Calculated properties

At the r2SCAN meta-GGA level, tetragonal WRu$_3$Ge$_2$ in No. 123 shows a D(E) averaged from about 0.4 eV below to about 0.4 eV above E$_F$ of 0.455 states/eV per atom.

At the DFT (PBEsol) level, a neutral Pd-on-Sc antisite in tetragonal LaScPd$_2$ in No. 123 (supercell of 32 atoms) shows a D(E) averaged from about 0.4 eV below to about 0.4 eV above E$_F$ of 0.797 states/eV per atom.

At the TASK level, a hexagonal ScAgSn(10$\bar{1}$0) slab in No. 186 (3.9 Å thick film) shows a D(E) averaged from about 0.2 eV below to about 0.2 eV above E$_F$ of 0.519 states/eV per atom.

According to PET-OMAD-S (machine-learned potential), tetragonal Nb$_5$Ru$_3$ in No. 123 (remark: without LO-TO splitting) has a highest Γ-point phonon frequency of 229 cm^-1.

At the PET-OMAD-S (machine-learned potential) level, an Au substitutional on Mg in tetragonal MgTi$_2$Sn in No. 123 (1/8 substitution) shows a substitution energy E$_{sub}$ of -0.8 eV.

At the DFT (PBEsol) level, orthorhombic Cu$_6$GaGe in No. 25 (remark: doubtful) shows an E$_{mix}$ (ref. Cu$_3$Ge and Cu$_3$Ga, both Pmmn) of 2.564 meV atom⁻¹.

According to DFT (PBEsol), a neutral Ag vacancy (13-fold site) in Mg5Ag5Zn2 in C2/m (36-atom cell) has a D(E) averaged from about 0.4 eV below to about 0.4 eV above E$_F$ of 0.303 states/eV per atom.

At the PET-OMat-S (machine-learned potential) level, monoclinic La$_5$Ga$_2$ in No. 15 (remark: doubtful: it relaxed to a cell whose proportions differ from the given one's by over 8%) shows a ΔH$_f$ of -0.3 eV atom⁻¹.